Calculated properties

| Formula | Symmetry | Case | Method | Remark | Result |
|---|---|---|---|---|---|
| tetragonal InSn$_{2}$Br$_{5}$(101) surface | I4/mcm | - | r2SCAN+rVV10 | - | E$_{surf}$ 0.23 J m-2 |
| Y$_{2}$Zr$_{2}$O$_{7}$ pyrochlore | - | - | G0W0 with spin-orbit coupling | - | computed electronic band gap 4.94 eV |
| tetragonal MnFe$_{3}$Ge$_{6}$ | P$\bar{4}$c2 | - | r²SCAN | - | atomic volume 14.4 A^3/atom |
| tetragonal BaYTa$_{2}$N$_{5}$ | P4/mmm | - | HSEsol | - | computed electronic band gap 0.00 eV |
| orthorhombic Ga | Cmmm | - | r²SCAN | - | net spin moment 0.00 Bohr magnetons per atom |
| monoclinic Cs$_{2}$ICl$_{5}$(010) surface | P2$_{1}$/m | - | r²SCAN | - | ionization potential 6.21 eV |
| Y2Mn3Fe | R-3m | double counting: fixed, bands: r2scan, kelvin: 600, wavelength: 5000 | r2SCAN+DMFT at 600 K with a fixed double counting | - | E$_{g}$ from paramagnetic DMFT optics 0.0 eV; R(5000 nm) from DMFT 83 %; α$_{DMFT}$(λ = 5000 nm) 26.3 per μm; ratio of DMFT to DFT optical spectral weight up to 0.5 eV 90 %; DMFT solar absorptance of a flat surface 38 %; visible light transmittance of a 10 nm metal film (DMFT) 23 % |
| orthorhombic YNi$_{2}$ScO$_{7}$(112) surface | Imma | spin polarisation off | r2SCAN+U | may be polar | E$_{surf}$ 1.56 J m-2 |
| hexagonal Mg$_{6}$Zn$_{3}$Ga | P6$_{3}$mc | - | revTPSS | - | ΔH$_{f}$ -0.08 eV/atom |
| rhombohedral AgCu$_{3}$O$_{2}$ | R$\bar{3}$m | temperature: 300 | Boltzmann equation in r2SCAN+U | - | orientation-averaged phonon thermal conductivity at T = 300 K from r²SCAN+U Boltzmann transport calculations 2.47 W m⁻¹ K⁻¹; κ$_{lat}$ along the lowest-conductivity axis (T = 300 K, BTE, r²SCAN+U) 2.10 W m⁻¹ K⁻¹; ratio of maximum to minimum directional lattice thermal conductivity at 300 K from the Boltzmann transport equation with r2SCAN+U 1.53; mean relative phonon linewidth at 300 K (BTE, r2SCAN+U) 3.39 %; off-diagonal share of the phonon thermal conductivity at 300 K in an r2SCAN+U BTE calculation 7.00 % |
| hexagonal U$_{2}$Mo(10$\bar{1}$1) surface | - | - | DFT-LDA | - | E$_{surf}$ 2.51 J m-2 |
| WMoS8 | Amm2 | - | vdW-DF-cx | - | net spin moment 0.00 Bohr magnetons per atom |